Task: estimate the r²SCAN+rVV10 result for a Si atom (bonded to 3 O and C) of intact adsorbed (3-aminopropyl)triethoxysilane on OH-terminated m-ZrO₂(1̄11) (4.5 bridging OH nm⁻²) (coverage = 0.75/nm2) (remark: a bond of the surface opens).
Answer: d_min(Si–O) 1.63 Å, maximum Si–O bond length 1.64 Å, length of the Si–C bond 1.86 Å and height h above the top non-H atom of the adsorbate-free slab 3.5 Å

Task: estimate the r²SCAN+rVV10 result for a surface Si atom (bonded to 3 O and F, and to N of the adsorbate; 0.9 Å below the adsorbate-free surface's top heavy atom) beside intact adsorbed Mo(NtBu)2(NMe2)2 on F-terminated amorphous SiO₂ (4.1 F nm⁻²) (coverage = 0.69/nm2) (remark: one small patch, and a learned potential made the glass; the surface is metastable, as it has a lower form).
Answer: d_min(Si–O) 1.66 Å, maximum Si–O bond length 1.75 Å, length of the Si–F bond 1.67 Å and bond length between surface Si and adsorbate N 1.93 Å